| crystal | space group | functional | remark | excess enthalpy over a mechanical mixture of Amm2 GaAl₃As₄ and Amm2 GaAl₃Sb₄ [meV atom⁻¹] |
|---|---|---|---|---|
| GaAl3Sb3As | Amm2 | HSE06 | doubtful: it includes the strain energy of another functional's geometry | 37.34 |